With r2SCAN meta-GGA, we obtain for the Cu8SiS6(110) surface [Pmn21] a surface energy σ of 0.32 J/m^2.
With r²SCAN+rVV10, we obtain for the TiSn4O10(210) surface [P-421m] a surface energy σ of 1.73 J/m^2.
Calculations on the Ba6Cd2Zn(021) surface [Fmmm] with r2SCAN meta-GGA yield a surface energy σ of 0.39 J/m^2.
Calculations on the Mg6GaGe2(21-31) surface [P-62m] with r²SCAN+rVV10 yield a surface energy σ of 0.92 J/m^2.
Calculations on the Sc4OsPt3(103) surface [P4/mmm] with r2SCAN meta-GGA yield a surface energy σ of 1.61 J/m^2.
With r2SCAN meta-GGA, we obtain for the VPd6Al(111) surface [P4/mmm] a surface energy σ of 1.80 J/m^2.
With r2SCAN meta-GGA, we obtain for the ordered Ta0.5Nb0.5CuAl(001) surface [Amm2] a surface energy σ of 2.43 J/m^2.
Calculations on the (10-11) surface of In3AsS3 [R3m] with r²SCAN+rVV10 yield a surface energy σ of 0.29 J/m^2.
Calculations on the (010) surface of Li2CdGeS4 [Pmn21] with r²SCAN+rVV10 yield a surface energy σ of 0.36 J/m^2.
Calculations on the Bi2WO6(110) surface [Aea2] with r2SCAN meta-GGA yield a surface energy σ of 0.65 J/m^2.
With r2SCAN meta-GGA, we obtain for the NbSn(10-12) surface [P63/mmc] (remark: perhaps lowered by a distortion) a surface energy σ of 0.10 J/m^2.
With r2SCAN meta-GGA, we obtain for the Hf2O(201) surface [Pnnm] a surface energy σ of 2.15 J/m^2.
Calculations on the ordered ScMg0.5Zn1.5(10-13) surface [P-3m1] with r2SCAN meta-GGA yield a surface energy σ of 1.41 J/m^2.
Calculations on the La3Ni2B2N3(001) surface [I4/mmm] (spin-restricted) with r2SCAN meta-GGA yield a surface energy σ of 0.94 J/m^2.
Calculations on the Lu3Al(10-12) surface [P63/mmc] with r2SCAN meta-GGA yield a surface energy σ of 1.29 J/m^2.
Calculations on the (-121) surface of ScTi9N9 [P-1] with r2SCAN meta-GGA yield a surface energy σ of 1.56 J/m^2.
Calculations on the Ca2CdP2(150) surface [Cmc21] with r2SCAN meta-GGA yield a surface energy σ of 0.86 J/m^2.
With r2SCAN meta-GGA, we obtain for the RhCu4(231) surface [I4/m] a surface energy σ of 1.81 J/m^2.
Calculations on the Lu3Fe7Co2(10-11) surface [R-3m] with r2SCAN meta-GGA yield a surface energy σ of 1.95 J/m^2.
With r2SCAN meta-GGA, we obtain for the (20-21) surface of Pt2Si3 [P63/mmc] a surface energy σ of 1.22 J/m^2.
Calculations on the YFe2Al10(021) surface [Cmcm] with r2SCAN meta-GGA yield a surface energy σ of 1.42 J/m^2.
With r2SCAN meta-GGA, we obtain for the BaErAl3SiO3N4(21-30) surface [P63mc] a surface energy σ of 2.03 J/m^2.
With r2SCAN meta-GGA, we obtain for the Mo3B(021) surface [Cmcm] a surface energy σ of 2.92 J/m^2.
With r2SCAN meta-GGA, we obtain for the NiGeF6(01-12) surface [R-3] a surface energy σ of 0.49 J/m^2.